DFT results

crystal	case	method	remark	ETS − E_gas for permeation (TS: highest point of the easiest path through the glass, gas: free-gas reference state) [eV]	diffusion activation energy ED (maximum along the most favourable pathway through the glass, measured from the most stable site) [eV]	ΔE_ZPE for the barrier to permeation [eV]
densified amorphous SiO2	one He atom, at one cell's bottleneck, in a ring of 8 Si and 8 O atoms, centred 1.93 Å from the nearest atom of the undisturbed glass, closest contact He to O 2.23 Å	r²SCAN+rVV10	not checked against measurements; the glass is a bond-switching model	0.47	0.50	0.05